DFT results

Calculations on Sn2H2Cl4 [P21/c] with hybrid DFT (HSE06) yield a calculated E_gap of 4.36 eV.